Sc5Bi4S [Immm] by PBEsol → DOS near EF (about ±0.2 eV) 0.330 states/eV per atom
TiMoGe [Pnma] by PBEsol → DOS near EF (about ±0.4 eV) 0.550 states/eV per atom